DFT results

hybrid DFT (HSE06) predicts that the neutral Bi vacancy in EuBi2O4Br [P4/mmm] (32-site supercell) has a N(E) within ~0.4 eV of EF of 0.207 states/eV per atom, a spin polarization near the Fermi level of 49.37 %, a total magnetization of the cell of 21.05 μ_B and a largest local magnetic moment (spin contribution) of 5.946 μ_B.
DFT-LDA predicts that the (1 0 0) face of W2P3 [C2/m] (10.4-Å-thick slab) has a N(E) within ~0.2 eV of EF of 0.441 states/eV per atom.
HSE03 predicts that La4Zn2In [R-3m] has a N(E) within ~0.2 eV of EF of 0.916 states/eV per atom.
DFT (PBEsol) gives the (11-20) surface of Ru3RhCo3 [R3m] (6.5 Å film) a computed band gap of 0.0 eV.
DFT (r2SCAN) predicts that TiTaMo2 [Cmcm] has an a of 6.371 angstrom, a cell length b of 8.979 angstrom, a c-axis lattice parameter of 4.532 angstrom, a D_calc of 10.78 g cm⁻³, a mean nearest-neighbour distance of 2.742 angstrom and a minimum nearest-neighbour distance of 2.742 angstrom.
r2SCAN+SOC predicts that substitutional Na on the Ca site in CaAgCu4 [F-43m] (sublattice concentration 1/4) has a N(E) within ~0.4 eV of EF of 0.334 states/eV per atom.
DFT (PBEsol) gives a (100)-oriented film of zirconium monosulfide (around 9 angstroms thick, outermost sulfur swapped out for tellurium) a N(E) within ~0.2 eV of EF of 0.783 states/eV per atom.
r2SCAN+rVV10 gives substitutional Ga on the Zn site (site 2 of 2) in CaZn2O3 [P3m1] (sublattice concentration 1/8) (remark: doubtful: it includes the strain energy of another functional's geometry) a ΔE_sub of -0.1 eV.
DFT (r2SCAN) gives Zr6CuGaGe [P-6] a formation enthalpy of -0.4 eV per atom.
DFT (PBEsol) predicts that Ba2Mn2CoNiP4 [C222] has a computed band gap of 0.0 eV.
DFT (PBEsol) gives substitutional Zn on the vanadium site in MgVO3 [Cmcm] (12.5% Zn doping) a total magnetization of the cell of 5 μ_B and a largest local magnetic moment (spin contribution) of 0.671 μ_B.
hybrid DFT (HSE06) predicts that NaBiZr2O6 [R3] has a computed widest band gap in the vicinity of the Fermi level of 4.567 eV and a computed gap between the highest occupied and lowest unoccupied levels of 4.567 eV.